When an aluminum interstitial defect (Al_i) in wurtzite InN (P63mc) (with Δμ_Al = -3.06 eV relative to the elemental phase) is calculated with r2SCAN with HSE06 band edges (remark: an unsure finite-size correction; a lower state may be missing; not checked against measurements), the formation energy at the VBM for charge state +3 is 0.63 eV and the E_form (E_F at midgap) is 1.65 eV.

We ran r2SCAN+rVV10 with HSE06 band edges on substitutional silicon on the molybdenum site (SiMo) in hexagonal MoTe2 (under the most favourable growth conditions for the dopant, Δμ_Si = -0.29 eV and Δμ_Mo = -0.92 eV relative to the elemental phases) (remark: not converged with the cell's size; not checked against measurements) and found that its formation energy at the VBM for charge state +2 is 1.75 eV.

We ran r2SCAN with HSE06 band edges on Ni on Si's site in diamond cubic Si (Fd-3m) (in the growth that favours it most, with chemical potentials relative to the elements of -1.05 eV for Ni and 0 eV for Si) (remark: an unsure finite-size correction; not checked against measurements) and found that its formation energy at the VBM for charge state -3 is 6.79 eV.

We ran r2SCAN with HSE06 band edges + a polaron self-interaction correction on Bi on Pb's site in Pb2ZrTiO6 (R3m) (on the 3a site with 9 O neighbours at a mean 2.77 Å, in the growth that favours it most, with chemical potentials relative to the elements of 0 eV for Bi and -0.34 eV for Pb) (remark: a lower state may be missing; not checked against measurements) and found that its formation energy at the VBM for charge state 0 is 1.42 eV.

When substitutional silicon on the yttrium site (SiY) in trigonal YOF (under the most favourable growth conditions for the dopant, Δμ_Si = 0 eV and Δμ_Y = -2.84 eV relative to the elemental phases) is calculated with r2SCAN with HSE06 band edges (remark: not checked against measurements), the formation energy at the VBM for charge state +1 is -2.45 eV, the formation energy at the VBM for charge state -1 is 8.34 eV and the E_form (E_F at midgap) is 0.87 eV.

When a fluorine interstitial defect (F_i) in Al3YN4 (Cm) (ordered compound, μ_i set to the pure elements) is calculated with hybrid DFT (HSE06) (remark: a lower state may be missing; the guest may have taken a host atom's site; not checked against measurements), the formation energy at the VBM for charge state +2 is -4.97 eV and the formation energy at the VBM for charge state +1 is -4.00 eV.

We ran r2SCAN+rVV10 with HSE06 band edges on substitutional nitrogen on the antimony site (NSb) in zinc-blende GaSb (F-43m) (under the most favourable growth conditions for the dopant, Δμ_N = -1.03 eV and Δμ_Sb = -0.03 eV relative to the elemental phases) (remark: an unsure finite-size correction; not checked against measurements) and found that its formation energy at the VBM for charge state -1 is 3.65 eV and its formation energy at the VBM for charge state -2 is 4.30 eV.

When Sn on Mg's site in rutile MgF2 (P42/mnm) (in the growth that favours it most, with chemical potentials relative to the elements of 0 eV for Sn and -4.31 eV for Mg) is calculated with r2SCAN with HSE06 band edges (remark: not checked against measurements), the formation energy at the VBM for charge state +1 is -2.73 eV, the formation energy at the VBM for charge state 0 is 1.75 eV, the formation energy at the VBM for charge state -1 is 10.79 eV, the formation energy at the VBM for charge state -2 is 20.46 eV and the E_form (E_F at midgap) is 1.75 eV.

When substitutional ruthenium on the barium site (RuBa) in tetragonal TiBaO3 (Δμ_i = 0 for all elements, relative to the elemental phases) is calculated with hybrid DFT (HSE06) (remark: the perfect host is probably unstable at 0 K; an unsure finite-size correction; a hybrid suits this metal reservoir poorly; not checked against measurements), the formation energy at the VBM for charge state +6 is -0.27 eV.

We ran r2SCAN with HSE06 band edges on substitutional chromium on the gallium site (CrGa) in β-Ga2O3 (C2/m) (4i site, CN = 6 (O), d_avg = 2.00 Å, optimal growth limit for incorporation, with μ_Cr − μ_Cr(elemental) = -1.09 eV and μ_Ga − μ_Ga(elemental) = -0.17 eV) (remark: a lower state may be missing; the defect may not keep this charge in a larger cell; an unsure finite-size correction; not checked against measurements) and found that its formation energy at the VBM for charge state +3 is -2.14 eV.

When substitutional rhenium on the silicon site (ReSi) in β-Si3N4 (under the most favourable growth conditions for the dopant, Δμ_Re = 0 eV and Δμ_Si = -1.6 eV relative to the elemental phases) is calculated with r2SCAN with HSE06 band edges (remark: an unsure finite-size correction; not checked against measurements), the formation energy at the VBM for charge state +3 is 1.69 eV, the formation energy at the VBM for charge state -3 is 17.29 eV, the formation energy at the VBM for charge state -4 is 22.09 eV and the formation energy at the VBM for charge state -5 is 27.87 eV.

When substitutional iridium on the zirconium site (IrZr) in polar orthorhombic ZrO2 (Δμ_i = 0 for all elements, relative to the elemental phases) is calculated with hybrid DFT (HSE06) (remark: a hybrid suits this metal reservoir poorly; not checked against measurements), the formation energy at the VBM for charge state -1 is 12.56 eV and the formation energy at the VBM for charge state -3 is 20.41 eV.

We ran r2SCAN with HSE06 band edges on interstitial N in hexagonal La2O3 (P-3m1) (in the growth that favours it most, with chemical potentials relative to the elements of -1.03 eV for N) (remark: a lower state may be missing; not checked against measurements) and found that its formation energy at the VBM for charge state +3 is -0.30 eV, its formation energy at the VBM for charge state +2 is 0.83 eV, its formation energy at the VBM for charge state +1 is 2.44 eV, its formation energy at the VBM for charge state 0 is 4.62 eV, its formation energy at the VBM for charge state -1 is 7.08 eV and its formation energy at the VBM for charge state -2 is 10.82 eV.

When interstitial C in In4AsP3 (P-43m) (an ordered alloy, in the growth that favours it most, with chemical potentials relative to the elements of 0 eV for C) is calculated with r2SCAN+rVV10 with HSE06 band edges (remark: a lower state may be missing; not checked against measurements), the formation energy at the VBM for charge state +2 is 3.62 eV, the formation energy at the VBM for charge state +1 is 3.77 eV, the formation energy at the VBM for charge state 0 is 4.31 eV, the formation energy at the VBM for charge state -1 is 5.68 eV and the E_form (E_F at midgap) is 4.31 eV.

We ran r2SCAN with HSE06 band edges on a chromium interstitial defect (Cr_i) in B4C (Cm) (dopant-favourable growth limit, μ_Cr − μ_Cr(elemental) = -0.74 eV) (remark: a lower state may be missing; the defect may not keep this charge in a larger cell; an unsure finite-size correction; not checked against measurements) and found that its formation energy at the VBM for charge state +4 is 3.26 eV.

We ran r2SCAN with HSE06 band edges + a polaron self-interaction correction on substitutional fluorine on the oxygen site (FO) in tetragonal TiPbO3 (P4mm) (at the 1b Wyckoff position, CN = 1 (Ti), d_avg = 1.76 Å, growth conditions most favourable for incorporation, Δμ(F) = -3.84 eV, Δμ(O) = -2.69 eV, zero = pure element) (remark: not checked against measurements) and found that its formation energy at the VBM for charge state 0 is 1.08 eV.

We ran r2SCAN with HSE06 band edges on Al on W's site in WO3 (P21/c) (in the growth that favours it most, with chemical potentials relative to the elements of -6.62 eV for Al and -5.96 eV for W) (remark: not checked against measurements) and found that its formation energy at the VBM for charge state +2 is 1.64 eV, its formation energy at the VBM for charge state +1 is 2.86 eV, its formation energy at the VBM for charge state 0 is 4.12 eV and its formation energy at the VBM for charge state -3 is 8.65 eV.

We ran r2SCAN with HSE06 band edges on interstitial Mn in 4H-SiC (P63mc) (in the growth that favours it most, with chemical potentials relative to the elements of -0.39 eV for Mn) (remark: a lower state may be missing; not checked against measurements) and found that its formation energy at the VBM for charge state +2 is 2.83 eV, its formation energy at the VBM for charge state +1 is 3.82 eV, its formation energy at the VBM for charge state 0 is 6.30 eV, its formation energy at the VBM for charge state -1 is 8.90 eV, its formation energy at the VBM for charge state -2 is 12.08 eV and its formation energy at the VBM for charge state -3 is 15.64 eV.

We ran r2SCAN+rVV10 with HSE06 band edges on substitutional arsenic on the sulfur site (AsS) in ordered GeSe0.75S0.25 (P-1) (ordered phase of the alloy, optimal growth conditions for incorporation, chemical potentials of -0.16 eV (As) and -0.6 eV (S) relative to their elemental references) (remark: not checked against measurements) and found that its formation energy at the VBM for charge state +1 is 1.23 eV, its formation energy at the VBM for charge state 0 is 1.20 eV, its formation energy at the VBM for charge state -1 is 1.24 eV and its E_form (E_F at midgap) is 0.51 eV.

We ran r2SCAN with HSE06 band edges on a silicon interstitial defect (Si_i) in orthorhombic Ta3N5 (with Δμ_Si = -1.62 eV relative to the elemental phase) (remark: a lower state may be missing; not checked against measurements) and found that its formation energy at the VBM for charge state +4 is -4.42 eV, its formation energy at the VBM for charge state +2 is -0.17 eV and its E_form (E_F at midgap) is 0.12 eV.

We ran hybrid DFT (HSE06) on substitutional strontium on the molybdenum site (SrMo) in molybdenite (MoS2) (P63/mmc) (Δμ_i = 0 for all elements, relative to the elemental phases) (remark: not converged with the cell's size; a hybrid suits this metal reservoir poorly; not checked against measurements) and found that its formation energy at the VBM for charge state 0 is 5.44 eV.

We ran r2SCAN+rVV10 with HSE06 band edges on substitutional tellurium on the phosphorus site (TeP) in zinc-blende InP (F-43m) (under the most favourable growth conditions for the dopant, Δμ_Te = -0.88 eV and Δμ_P = -0.71 eV relative to the elemental phases) (remark: not checked against measurements) and found that its formation energy at the VBM for charge state +1 is -0.59 eV and its E_form (E_F at midgap) is 0.12 eV.

When K on Zn's site in ZnInGaO4 (R3m) (in the growth that favours it most, with chemical potentials relative to the elements of -2.23 eV for K and -2.18 eV for Zn) is calculated with r2SCAN with HSE06 band edges (remark: not checked against measurements), the formation energy at the VBM for charge state +1 is 3.89 eV, the formation energy at the VBM for charge state -1 is 4.56 eV and the E_form (E_F at midgap) is 3.04 eV.

We ran r2SCAN with HSE06 band edges on interstitial Ta in beta-MoSi2 (P6222) (in the growth that favours it most, with chemical potentials relative to the elements of -0.81 eV for Ta) (remark: an unsure finite-size correction; a lower state may be missing; the guest may have taken a host atom's site; not checked against measurements) and found that its formation energy at the VBM for charge state +1 is 9.03 eV, its formation energy at the VBM for charge state -1 is 9.64 eV and its E_form (E_F at midgap) is 9.30 eV.